Simulation summary

Task: estimate the DFT-r2SCAN result for BaCaPb (space group No. 62) (biaxially strained by -1.5% in the (100) plane, cell otherwise fixed).
Answer: strain energy per atom 4.519 meV atom⁻¹ and average in-plane stress (tensile positive) -1.121 GPa

Task: estimate the PBEsol+DMFT result for ZrNi2Si2 (space group No. 139).
Answer: highest long-lived on-site d-electron moment in the paramagnetic (PM) phase 0.060 μB, maximum instantaneous local moment of a d shell 0.966 μB and quasiparticle mass enhancement 1.145